First-principles data

* HZO (#2), Ce replacing Zr (Ce_Zr), alloy with an ordered atomic arrangement: HSE06 hybrid DFT (remark: not checked against measurements) PL FWHM (300 K, hole capture, initial charge -1) 0.72 eV
* In-Ga-O in the amorphous phase (In:Ga at. ratio 1:2), O atom (neighbours Ga at 1.85 Å (which has 4 O), In at 2.08 Å (5 O), In at 2.19 Å (6 O); 2.56 Å from the defect) at interstitial H (charge -1; as H on metal; nearest metals Ga at 1.5 Å, Ga at 2.8 Å, Ga at 3.0 Å, Ga at 3.3 Å and In at 3.4 Å): r2SCAN meta-GGA (remark: such values missed their lab check; a learned potential made the glass; usually not the lowest form at this charge) nuclear quadrupole coupling constant C_Q of ¹⁷O 5.41 MHz, η_Q 0.65
* beryllium selenide (#216), pure shear stress on the (111) plane in the [112̄] direction: RPBE true stress in shear at 21% strain 6.47 GPa, true stress in shear at 24.5% strain 7.06 GPa, true stress in shear at 28% strain 7.55 GPa, true stress in shear at 31.5% strain 7.97 GPa, true stress in shear at 35% strain 8.31 GPa, true stress in shear at 38.5% strain 8.60 GPa
* hexacoordinate site on the (100) face of ScF₃, ligand transfer F* + Al(CH3)3 → CH3* + AlF(CH3)2, which hands CH3 to a top Sc atom (originally bonded to 6 F), cell area 1.62 nm²: ωB97M-V//r2SCAN+rVV10 (remark: r2SCAN+rVV10 missed its lab check on barriers; a higher saddle may lie on the way; a lower path may exist) intrinsic activation energy (relative to the adsorbed reactant) 0.53 eV, transition state energy with respect to the separated reactants -1.38 eV, barrier for the reverse step, starting from the adsorbed products 0.62 eV, overall barrier including desorption (largest rise from any state to a later one) 2.49 eV
* fcc Ir(111) / Ir2Si-terminated MnP-type IrSi(101) junction, listed bottom to top, 12:3 surface-cell match, strain ≤ 1.8%, close-packed rows parallel: DFT (PBEsol) (remark: the same calculation in r2SCAN missed its lab check; an idealized interface) work of adhesion between the lower Ir and the upper IrSi 4.03 J m-2
* bare cubic TaN(100), distorted, surface Ta atom (bonded to 5 N, and to I of the adsorbate; 0.5 Å below the adsorbate-free surface's top heavy atom; one of 4 alike) beside intact adsorbed HfI4, coverage 0.65 per nm²: PBEsol ΔSCF on r2SCAN+rVV10 geometries (remark: its lab check passed, but had no case like this; the thin slab distorts; the surface is metastable, as it has a lower form; the slab is probably too thin, so it may be 0.4 eV off) ΔE_B(Ta 4f7/2) relative to the substrate line -0.21 eV
* TiAlN₂ (#141), one B atom captured by the Al monovacancy: RPBE on rescaled r2SCAN geometries (remark: not checked against measurements; the lone vacancy reconstructs, with one Ti atom moved from its own site to a site of Al) log10 of the vacancy concentration per host atom required to trap 50% of the B at 100 °C -49.6, log10 of the vacancy concentration per host atom required to trap 50% of the B at 400 °C -27.5, log10 of the vacancy concentration per host atom required to trap 50% of the B at 800 °C -17.3
* periclase (magnesium oxide), vacancy-Na pair (V_Mg–Na_Mg), charge -1, spin 1, about C2v symmetry, nucleus: Mg with 6 O at 2.02 to 2.16 Å, 2.02 Å from the atom with the most spin, mean of 2 alike: r2SCAN on HSE06 geometries (remark: the isotropic part lacks core polarization) isotropic hyperfine constant a(²⁵Mg) 1.35 MHz, axial component b of the ²⁵Mg hyperfine tensor (A_∥ = A_iso + 2b) -0.12 MHz
* cubic Dy2O3, Co incorporated on the Dy sublattice, Wyckoff 8a site, 6-fold coordinated by O, mean neighbour distance 2.28 Å: DD-RSH-CAM (remark: this charge state isn't settled) distance between Co and its nearest neighbor O in the +4 charge state 1.84 Å, Co displacement from the ideal lattice site, charge state +4 0.49 Å
* interstitial O₂ in amorphous Ga-Zn-O (Ga:Zn = 5:1), at a void-edge site hosting molecular O₂ (S = 1) at q = 0, neither O coordinated to a metal, E_F = E_C, O₂ gas reference: HSE06 (relaxed in HSE06) (remark: a learned potential made the glass; not checked against measurements, and a related check on crystals missed; without dispersion; one site in one model) E_form, charge state 0 1.09 eV, E_form, charge state -1 0.16 eV, E_form, charge state -2 -0.77 eV
* a-InGaZnO (In:Ga:Zn = 5:1:3), In atom (bonded to 5 O; 3.67 Å from the defect) at an O vacancy (charge +2; the missing O was bonded to 1 In, 1 Ga and 1 Zn; nearest metals Ga at 1.8 Å, Zn at 2.1 Å, In at 2.4 Å, Zn at 3.3 Å and In at 3.4 Å): LAK on r2SCAN geometries (remark: such values missed their lab check, which had only other elements; a learned potential made the glass) indium-115 quadrupolar coupling C_Q -229 MHz
* diamond-cubic germanium, Li-vacancy pair (Liᵢ–V_Ge), overall spin moment 2 μB when the defect charge is -1, 1 μB when it is -2: HISS (remark: the spin is unsure; such values missed their lab check) ħω_eff, charge state q = -1, along the -1/-2 configuration coordinate 12 meV, E_rel (q = -2, from the q = -1 geometry) 0.28 eV, electron–phonon coupling strength (Huang–Rhys factor) in charge state -2, from the geometry of charge state -1 18, ħω_eff, charge state q = -2, along the -1/-2 configuration coordinate 15 meV, emission linewidth at 0 K for electron capture by the -1 charge state 0.14 eV
* stibnite antimony sulfide, Mo replacing Sb (Mo_Sb), Wyckoff 4c, CN = 5 (S), d_avg = 2.70 Å, μ_i = μ_i(elemental phase): HSE06 hybrid DFT (remark: a hybrid suits this metal reservoir poorly; not checked against measurements) formation energy for E_F in the middle of the band gap -0.48 eV, equilibrium charge state for a mid-gap Fermi level 0.00 e, defect formation energy of the +3 charge state for E_F at the valence band edge -1.99 eV, defect formation energy of the +2 charge state for E_F at the valence band edge -1.66 eV, defect formation energy of the +1 charge state for E_F at the valence band edge -1.13 eV, defect formation energy of the 0 charge state for E_F at the valence band edge -0.48 eV
* antipolar Pbca phase of ZrO₂ with 3.12% cation-site Al and 1.56% anion-site Cl substitution, σ = 0, single SQS configuration, Zr₃₁AlO₆₃Cl: r2SCAN meta-GGA (remark: not checked against measurements) ΔE vs. Pca2_1 3.2 meV per formula unit
* gas-phase conversion of SiBr₂Cl₂ to SiBrCl₃ via protonolysis by HCl with release of HBr: ωB97X-D3(BJ) interatomic distance R(Si-Cl) of the newly created bond in the first product 2.02 Å, BO_Mayer(Si–Cl) of the new bond in product 1 1.26, Hirshfeld charge q(Si) in the first product 0.32 e, r(H–Br) for the bond formed in the second product 1.42 Å, Mayer bond order of the new H-Br bond in the second product 0.99
* the reaction HCOOH* → COOH* + H* on Ru(10-15) precovered with 0.6 cymene per nm², 1.69 nm² cell, cymene: p-cymene: harmonic transition-state theory on optB88-vdW//rev-vdW-DF2 (remark: the same calculation in rev-vdW-DF2 missed its lab check on clean surfaces' barriers; the search may have missed a lower arrangement of the layer) log10 k_b (s⁻¹ per site, unit coverages) at 300 °C 4.0
* 3C-SiC(001)-2×1 with H on all other surface sites, reaction H(g) + SiH2Cl* → SiH2* + HCl(g) (abstraction by a radical) at a surface Si atom, neighbouring Si site occupied by H, cell area 1.52 nm²: r2SCAN+rVV10 (remark: this method missed its lab check on barriers) activation barrier from the adsorbed state 0.45 eV, E_TS relative to separated reactants 0.36 eV, ΔE‡_rev (adsorbed products) 0.44 eV, overall energy barrier including desorption (largest rise from any state to a later one) 0.45 eV
* aqueous cleavage of the Si-O bond of Si(OH)3-OAl(OH)3⁻ (a cluster model of a silicate of Al) by acid hydrolysis with H3O⁺, with 3 extra explicit water molecules and 1 M etchant, via an associative route: ωB97M-V/SMD//B3LYP-D4 (remark: this method missed its lab check; includes the metal's uptake of water; the metal may hold too few waters; forms with a further bridge, which can be much lower, were left out) adduct-intermediate electronic energy measured from the reactants at infinite separation -39.2 kJ mol⁻¹, ΔE‡_elec (separated reactants → TS2, Si–O bond rupture, 2 × H transfer) -14.9 kJ mol⁻¹, electronic energy ΔE of the product complex referenced to the free reactants -80.7 kJ mol⁻¹
* reaction AlI* + H* → Al* + HI* on Al-terminated D023-ZrAl3(110): r2SCAN+rVV10//rev-vdW-DF2 (remark: this method puts whole depositions too far uphill) energy of reaction with all species adsorbed separately 1.64 eV
* gaseous ReO3Cl, name: chlorotrioxorhenium: binary-encounter-Bethe (BEB) theory on G0W0 levels//ωB97X-D3(BJ) (remark: not checked against measurements) maximum total EI cross section 11.5 Å², incident electron energy at maximum ionization cross section 90 eV
* amorphous InGaZnO₄ cooled from the melt at 3 K/ps, O atom (bonded to 3 In and 1 Ga; 3.10 Å from the defect) at interstitial H (charge +1; as a hydroxyl; nearest metals In at 2.6 Å, In at 2.6 Å, In at 2.6 Å, Zn at 2.7 Å and Zn at 3.0 Å): r2SCAN meta-GGA (remark: such values missed their lab check; a learned potential made the glass) nuclear quadrupole coupling constant C_Q of ¹⁷O 2.80 MHz, η_Q 0.37
* monoclinic hafnia (#14), Y-Sn pair (Y_Hf–Sn_Hf), charge state -1: r2SCAN meta-GGA (remark: such values missed their lab check) initial-state O 1s core-level binding energy shift relative to the pristine crystal for an atom 4.2 Å from the defect center -0.44 eV
* wurtzite GaN (P63mc), As on N's site next to Cd on Ga's site, charge 0, spin 1/2, about Cs symmetry, nucleus: Ga with 3 N at 1.92 to 1.94 Å and 1 As at 2.27 Å, 2.27 Å from the atom with the most spin, mean of 2 alike: DD-PBE0 on HSE06 geometries C_Q(⁶⁹Ga) 13.4 MHz, local spin population from Voronoi analysis 0.010 electrons
* extra Sn atom in organosilicate low-k glass (SiCOH) with one methyl group bonded to each Si, in charge state +2, E_F = (E_VBM + E_CBM)/2, averaged over the most favourable site per cell: HSE06 on r2SCAN geometries (remark: not checked against measurements; the glass is a bond-switching model) incorporation energy relative to an isolated Sn atom 0.90 eV